Q: What does r2SCAN give for Ruddlesden-Popper Ba2SnO4 (space group I4/mmm) (+2% uniaxial strain along [110], other dimensions held)?
A: The lowest zone-centre optic mode frequency (negative when imaginary) is 81.58 cm-1, the mean electronic dielectric constant ε∞ is 3.992 and the static refractive index n(0) averaged over directions is 1.998.